Calculated properties

Q: What does MS-PBEl give for Si replacing Al (next to 10 Al, 1 Mo and 1 Ta) in intermetallic TaMoCo₃Al₇ (P1, no. 1) (on 1 of 21 sublattice sites)?
A: The electronic density of states near the Fermi level (within about 0.4 eV) is 0.661 states/eV per atom.

Q: What does r²SCAN give for a (112̄0) slab of intermetallic CuGaSn (R3̄m, no. 166) (10.7 Å thin film)?
A: The surface energy σ is 0.71 J m⁻².